{"compound": "monoclinic ordered LiInSe0.5S1.5", "space_group": "C2", "system": "neutral selenium vacancy, 48-atom supercell, referenced to the pure elements", "method": "r²SCAN+D3(BJ)", "defect formation energy [eV]": 2.36}
{"compound": "monoclinic MnCdV2O7", "space_group": "C2", "method": "PBEsol0", "remark": "doubtful: it includes the strain energy of another functional's geometry", "energy of mixing from Mn2V2O7 and Cd2V2O7 in the C2/m structure [meV/atom]": -0.159}
{"compound": "tetragonal SrHfSb2Te2", "space_group": "P4mm", "system": "neutral antisite hafnium on the antimony sublattice, 24-atom supercell", "method": "LAK", "net spin moment of the cell [μB]": 1.001, "largest spin moment on one atom [μB]": 0.383}
{"compound": "tetragonal Ba2TaSnO6", "space_group": "P4/mmm", "system": "bismuth incorporated on the tantalum sublattice, sublattice concentration 1/4", "method": "PET-OMAD-S (machine-learned potential)", "substitution energy [eV]": 3.74}